Computed values

trigonal C1 N2 Ti3(10-10) surface (No. 164), film 5.2 angstroms in thickness | PET-OMAD-S (machine-learned potential) | γ_surf: 3.50 J/m²
CuPt-ordered In0.5Al0.5P(11-20) surface (No. 160), film 10.0 angstroms in thickness | PET-MAD-S 1.6 (machine-learned potential) | γ_surf: 0.81 J/m²
alpha-gallia(0001) surface, film 4.5 angstroms in thickness | RPBE+D3 (remark: doubtful: it includes the strain energy of another functional's geometry) | γ_surf: 1.78 J/m²
ilmenite CdSnO3 (R-3), (0001) surface, 19.7 Å film | DFT-PBE (remark: doubtful: it includes the strain energy of another functional's geometry) | γ_surf: 0.66 J/m²
rhombohedral Lu1 Ni2 Sb2 Sc1(11-20) surface (No. 160), film 6.5 angstroms in thickness | DFT-r2SCAN (remark: doubtful: it includes the strain energy of another functional's geometry) | γ_surf: 1.48 J/m²
MoNi3 (Pmmn), (100) surface, 8.5 Å film | PW91 | γ_surf: 2.43 J/m²
rutile vanadium dioxide(001) surface (No. 136), film 5.7 angstroms in thickness | DFT-PBE | γ_surf: 0.95 J/m²
Li2BaGa2 (I4/mmm), (100) surface, 7.4 Å film | WC (remark: doubtful: it includes the strain energy of another functional's geometry) | γ_surf: 0.78 J/m²
ScInO3 (R-3), (0001) surface, 4.7 Å film | DFT (LDA) | γ_surf: 1.49 J/m²
hcp rhenium(11-20) surface, film 12.4 angstroms in thickness | DFT-PBEsol | γ_surf: 3.49 J/m²
orthorhombic Si2 Ta1 Ti1(100) surface (No. 71), film 7.1 angstroms in thickness | DFT-PBE | γ_surf: 1.98 J/m²
YOCl (P4/nmm), (101) surface, 13.2 Å film | DFT-PBE (remark: doubtful: it includes the strain energy of another functional's geometry) | γ_surf: 0.63 J/m²
trigonal ordered Ga0.5Al0.5N(11-20) surface (No. 156), film 7.8 angstroms in thickness | PET-MAD-S 1.6 (machine-learned potential) | γ_surf: 2.19 J/m²
orthorhombic Ge2 Ni1 Pd1(010) surface (No. 26), film 11.9 angstroms in thickness | DFT (LDA) | γ_surf: 1.85 J/m²
tetragonal O4 Rh1 Ta1(110) surface (No. 109), film 4.7 angstroms in thickness | revTPSS (remark: doubtful: it includes the strain energy of another functional's geometry) | γ_surf: 1.13 J/m²
chalcopyrite magnesium silicon arsenide(110) surface (No. 122), film 8.4 angstroms in thickness | WC (remark: doubtful: it includes the strain energy of another functional's geometry) | γ_surf: 0.73 J/m²
orthorhombic ZnSb (Pbca), (100) surface, 9.4 Å film | DFT-PBE | γ_surf: 0.33 J/m²
Al (Fm-3m), (001) surface, 22.2 Å film | PET-OMat-S (machine-learned potential) | γ_surf: 0.90 J/m² [expt.: Al (Fm-3m): mean surface energy = 1.14 J/m² (at 23-32% of melting temperature, possibly oxidized surface, void annealing)]
cubic indium(III) nitride(110) surface (No. 216), film 7.1 angstroms in thickness | WC (remark: doubtful: it includes the strain energy of another functional's geometry) | γ_surf: 1.38 J/m²
orthorhombic ruthenium diboride(100) surface (No. 59), film 14.2 angstroms in thickness | DFT-PBEsol | γ_surf: 2.90 J/m²
cubic As1 Ni1 Se1(001) surface (No. 198), film 5.9 angstroms in thickness | DFT-r2SCAN (remark: doubtful: it includes the strain energy of another functional's geometry) | γ_surf: 0.58 J/m²
trigonal Al2 As3 In1(11-20) surface (No. 156), film 8.2 angstroms in thickness | PET-OMat-S (machine-learned potential) | γ_surf: 0.56 J/m²
trigonal Ag1 In1 Sn1(11-20) surface (No. 156), film 6.7 angstroms in thickness | PET-OMat-S (machine-learned potential) | γ_surf: 0.32 J/m²
cubic Ga2 Rh1 Ru1(110) surface (No. 225), film 10.6 angstroms in thickness | DFT-PBE (remark: doubtful: it includes the strain energy of another functional's geometry) | γ_surf: 1.53 J/m²
trigonal Al6 As5 P1(10-10) surface (No. 157), film 18.1 angstroms in thickness | PET-MAD-S 1.6 (machine-learned potential) | γ_surf: 0.78 J/m²
HfNbO4 (Pmmn), (100) surface, 3.6 Å film | r2SCAN+SOC (remark: doubtful: it includes the strain energy of another functional's geometry) | γ_surf: 0.98 J/m²
B2 rubidium bromide(110) surface, film 8.6 angstroms in thickness | PBE+D3 (remark: doubtful: it includes the strain energy of another functional's geometry) | γ_surf: 0.30 J/m²
orthorhombic Co1 Ni3 Pd2(010) surface (No. 38), film 3.7 angstroms in thickness | WC (remark: doubtful: it includes the strain energy of another functional's geometry) | γ_surf: 2.44 J/m²
TiSi (P63/mmc), (10-10) surface, 8.9 Å film | DFT-PBEsol | γ_surf: 1.49 J/m²
trigonal Co2 Fe1(0001) surface (No. 164), film 18.2 angstroms in thickness | PBE+D2 (remark: doubtful: it includes the strain energy of another functional's geometry) | γ_surf: 3.04 J/m²
rhombohedral Ag1 H3 Li1(11-20) surface (No. 161), film 10.0 angstroms in thickness | DFT-PBE | γ_surf: 0.23 J/m²
orthorhombic Al5 N1 P4(100) surface (No. 44), film 7.5 angstroms in thickness | PET-OMat-S+D3(BJ) (machine-learned potential) | γ_surf: 1.07 J/m²